Simulation summary

Crystal, Symmetry, System, Theory, Remark, me* [m_e]
trigonal In6Te2Se3S, P3m1, -, HSE06+D3(BJ), -, 0.12
triclinic C6H6AlIO2, P-1, at 1 GPa, AK13, doubtful, 5.66
orthorhombic PdTl2F3Br, Amm2, +2.25% shear strain between [001] and [100], vdW-DF-cx, -, 0.92
monoclinic Bi2Te3O10, C2/c, -, DFT (r2SCAN), -, 2.47
trigonal HfInNaF6, P312, "+3% biaxial strain in the (10-10) plane, other dimensions held", GLLB-SC, doubtful, 1.32
AlSc2InN4, P2/m, -, WC, -, 0.50
tetragonal TlNa2PO4, I-42m, -, DFT-PBEsol, -, 0.65
hexagonal BaGeTeO6, P-6c2, -, DFT-PBEsol, -, 0.50
KTlI2, R-3m, at 6 GPa, N12, doubtful, 0.32
triclinic C22H12S4, P-1, at 4 GPa, r2SCAN+D3(BJ), doubtful: the cell isn't fully relaxed, 2.35
monoclinic CdGeO2, Cm, -, rev-vdW-DF2, doubtful: it relaxed to a cell whose proportions differ from the given one's by over 8%, 0.51
rhombohedral ZnPb3STe3, R3m, on the lattice of Cd3ZnSTe3, hybrid DFT (HSE06), "doubtful: a control may not isolate what it is meant to, or may not be quite as described", 0.40
Ba3AsClBr2, P4/mmm, -, hybrid DFT (HSE06), -, 0.41
triclinic C12H8N2O4, P-1, at 2 GPa, DFT (LDA), -, 0.88
monoclinic Ga4As3F3, Cm, -, DFT-PBEsol, -, 0.07
tetragonal Zn2TiO4 (zinc orthotitanate), P4322, -0.75% biaxial strain in the (001) plane, DFT-PBEsol, -, 1.55
trigonal LiGeBiTe3, P3m1, -, GAM, -, 0.35
CaRuO4, I41/amd, -, DFT-PBEsol, doubtful, 2.85
orthorhombic Zr2AlLiO6, Pmm2, -, DFT-PBEsol, -, 0.54
orthorhombic CdBa2As2, Ibam, on the lattice of Ba2MgAs2, MS0, -, 0.59
hexagonal LiIO3 (lithium iodate), P63, -1% uniaxial strain along [0001], DFT (r2SCAN), -, 0.73
monoclinic In2Sc2P3F3, C2, +1.5% uniaxial strain along [010], DFT (r2SCAN), -, 0.29
tetragonal Lu3O4At, P4/mmm, -, DFT (r2SCAN), -, 0.71
monoclinic NbRbCl6, C2/m, on the lattice of RbVCl6, vdW-DF-C09, -, 1.27